compound, space group, system, method, remark, result
MgAlO(PO4), P21/c, electrons, HSE06 with spin–orbit coupling, -, thermoelectric power at 300 K and a carrier density of 1e+18 cm⁻³ -402 uV/K; thermoelectric power at 300 K and a carrier density of 1e+19 cm⁻³ -211 uV/K; thermoelectric power at 300 K and a carrier density of 1e+20 cm⁻³ -67 uV/K
BaAg2SnSeS3, P1, electrons in the conduction band, HSE06 with spin–orbit coupling, -, thermoelectric power at 300 K and a carrier density of 1e+18 cm⁻³ -340 uV/K; thermoelectric power at 300 K and a carrier density of 1e+19 cm⁻³ -158 uV/K; thermoelectric power at 300 K and a carrier density of 1e+20 cm⁻³ -44 uV/K
MgIn2Te4, I-4, positive charge carriers (holes), r²SCAN with spin–orbit coupling, -, thermoelectric power at 300 K and a carrier density of 1e+18 cm⁻³ 497 uV/K; thermoelectric power at 300 K and a carrier density of 1e+19 cm⁻³ 305 uV/K; thermoelectric power at 300 K and a carrier density of 1e+20 cm⁻³ 135 uV/K; thermoelectric power at 300 K and a carrier density of 1e+21 cm⁻³ 40 uV/K
orthorhombic SiSe2, -, electrons in the conduction band, r²SCAN with spin–orbit coupling, -, thermoelectric power at 300 K and a carrier density of 1e+18 cm⁻³ -456 uV/K; thermoelectric power at 300 K and a carrier density of 1e+19 cm⁻³ -262 uV/K; thermoelectric power at 300 K and a carrier density of 1e+20 cm⁻³ -98 uV/K; thermoelectric power at 300 K and a carrier density of 1e+21 cm⁻³ -28 uV/K
ordered CuIn0.5Al0.5Se2, I-4, positive charge carriers (holes), r²SCAN with spin–orbit coupling, "The undoped crystal's own electrons and holes change the coefficient by 10 μV/K or more up to 10¹⁸ per cm³ at 600 K and up to 10¹⁹ at 900 K, and the second set's often at heavier doping and lower temperature too. Those values, of which some even have their sign reversed, hang on the gap, and on giving electrons and holes the same relaxation time. r2SCAN usually makes a gap too narrow. HSE06 gives these bands a gap of 1.42 eV", thermoelectric power at 300 K and a carrier density of 1e+18 cm⁻³ 592 uV/K; thermoelectric power at 300 K and a carrier density of 1e+19 cm⁻³ 396 uV/K; thermoelectric power at 300 K and a carrier density of 1e+20 cm⁻³ 216 uV/K; thermoelectric power at 300 K and a carrier density of 1e+21 cm⁻³ 88 uV/K
Mg2SnO4, P4122, electrons in the conduction band, HSE06 with spin–orbit coupling, -, thermoelectric power at 300 K and a carrier density of 1e+18 cm⁻³ -357 uV/K; thermoelectric power at 300 K and a carrier density of 1e+19 cm⁻³ -171 uV/K; thermoelectric power at 300 K and a carrier density of 1e+20 cm⁻³ -49 uV/K
orthorhombic GeS2, Fdd2, positive charge carriers (holes), r²SCAN with spin–orbit coupling, "The holes are so heavy that they may hop rather than move in bands, which the calculation assumes", thermoelectric power at 300 K and a carrier density of 1e+18 cm⁻³ 747 uV/K; thermoelectric power at 300 K and a carrier density of 1e+19 cm⁻³ 549 uV/K; thermoelectric power at 300 K and a carrier density of 1e+20 cm⁻³ 352 uV/K; thermoelectric power at 300 K and a carrier density of 1e+21 cm⁻³ 165 uV/K
AgHgPS4, Pc, electrons in the conduction band, HSE06 with spin–orbit coupling, -, thermoelectric power at 300 K and a carrier density of 1e+18 cm⁻³ -345 uV/K; thermoelectric power at 300 K and a carrier density of 1e+19 cm⁻³ -162 uV/K; thermoelectric power at 300 K and a carrier density of 1e+20 cm⁻³ -47 uV/K